Calculations on Pd2NiB3 [Cmcm, No. 63] (+1% [010] uniaxial strain) with PBEsol yield a lattice parameter along the a axis of 3.170 angstrom, a cell parameter along the b axis of 23.40 angstrom, a cell parameter along the c axis of 3.047 angstrom, a crystallographic density D_x of 8.931 g/cm^3, a nearest-neighbor distance averaged over all atoms of 1.998 angstrom and a shortest B–X distance (X in the first shell) of 1.743 angstrom. Calculations on IrCuAl6 [P-6m2, No. 187] with r2SCAN yield a lattice parameter along the a axis of 4.295 angstrom, a cell parameter along the c axis of 7.616 angstrom, a crystallographic density D_x of 5.700 g/cm^3, a nearest-neighbor distance averaged over all atoms of 2.488 angstrom, a shortest Al–X distance (X in the first shell) of 2.480 angstrom and a longest Al–X distance (X = first-shell neighbor) of 2.810 angstrom.